DFT results

Q: What does DFT (r2SCAN) give for tetragonal CoLaPN (space group P4/nmm)?
A: The L* is 63, the redness (a*) is -5, the color parameter b* is -5 and the chroma C* is 7.

Task: estimate the DFT (r2SCAN) result for orthorhombic Zn₃RuCa (space group Cmcm).
Answer: L* 80, redness (a*) 0.00, color parameter b* 0.00 and chroma C* 1

Q: What does DFT (r2SCAN) give for orthorhombic AlAg₃Sr (space group Cmcm)?
A: The L* is 87, the redness (a*) is -1, the color parameter b* is 7 and the chroma C* is 7.

Q: What does DFT (r2SCAN) give for VCoSb (space group F-43m)?
A: The L* is 75, the redness (a*) is 1, the color parameter b* is -4 and the chroma C* is 4.

Q: What does DFT (r2SCAN) give for tetragonal CuRu₅Si₄ (space group P4/mmm)?
A: The L* is 72, the redness (a*) is 4, the color parameter b* is 3 and the chroma C* is 5.

Q: What does DFT (r2SCAN) give for tetragonal Ir₄RhTi₅ (space group P4/mmm)?
A: The L* is 78, the redness (a*) is -1, the color parameter b* is 0.00 and the chroma C* is 1.

Task: estimate the DFT (r2SCAN) result for orthorhombic Ni₂ZrY (space group Amm2).
Answer: L* 79, redness (a*) -1, color parameter b* 1 and chroma C* 1

Q: What does DFT (r2SCAN) give for orthorhombic Pt₄Sr₃As₄ (space group Pmmm)?
A: The L* is 69, the redness (a*) is 2, the color parameter b* is 4 and the chroma C* is 4.